r²SCAN gives ordered Mg$_{0.75}$Hg$_{0.25}$S$_{0.75}$Se$_{0.25}$ (space group Cm) an average distance from the Hg site to its 4 nearest neighbors of 2.582 Å.
HSE gives PbHg$_2$ZnSe$_4$ (space group Pm) an average distance from the Hg site to its 4 nearest neighbors of 2.683 Å.